trigonal AlSbSe₂Te [P3m1, No. 156] by LDA → theoretical energy band gap 0.00 eV
orthorhombic CaAu₅Ga₂ [Immm, No. 71] by PBEsol (remark: without LO-TO splitting) → maximum zone-center phonon frequency (no LO-TO splitting) 229 cm^-1
tetragonal Al₂GeTe [I4̄2d, No. 122], at 4 GPa by PBEsol → theoretical min. direct gap 0.860 eV
rhombohedral RbIF₆ [R3̄m, No. 166] by PBEsol → bulk modulus B 15 GPa
tetragonal Ni₅SnSb [P4/mmm, No. 123] by SevenNet-0 (machine-learned potential) (remark: without LO-TO splitting) → maximum zone-center phonon frequency (no LO-TO splitting) 232 cm^-1
rhombohedral NaLaIn₂I₆ [R3, No. 146], -1.5% uniaxial strain along [0001] by HSE06 → theoretical min. direct gap 3.556 eV, orientationally averaged effective hole mass (harmonic average) 1.272 m_0, energy difference ΔE with respect to the unstrained lattice 0.305 meV atom⁻¹, uniaxial stress σ (positive in tension) -0.120 GPa
orthorhombic BAlN₂ [Pca2₁, No. 29], -1.5% biaxial strain in the (001) plane by r²SCAN → volume per atom 7.7 Å^3/atom
tetragonal magnesium zirconate [P4mm, No. 99] by MACE-MPA-0 (machine-learned potential) → volume per atom 14.9 Å^3/atom